{"compound": "Ni2In-type CaF₂", "space_group": "P6₃/mmc", "method": "r²SCAN", "net magnetic moment [μB/atom]": 0.00}
{"compound": "Cl48 Gd1 La1 Pb7 Th7", "space_group": "P1", "method": "r2SCAN+rVV10", "remark": "the magnetic order is undecided", "net magnetic moment [μB/atom]": 0.11}